Calculated properties

compound  case  method  remark  harmonic wavenumber (intensity-weighted mean) [cm-1]
α-cristobalite SiO2(101) with 4.9 single silanols per nm²  band of the skeletal bend at CH bonded to two C and Hf (the lower in wavenumber of 2 such; 2 modes per cell) at the reacting site before the step O-Hf(C5H5)(OH)2* + H2O → O-Hf(OH)3* + CpH (earlier: HfCp(NMe2)3 binds at O-H and loses NMe2 as HNMe2, then H2O replaces the grafted group's NMe2 with OH, releasing HNMe2 (twice)), 1.6 nm² cell  rev-vdW-DF2  such values missed their lab check in r2SCAN+rVV10  608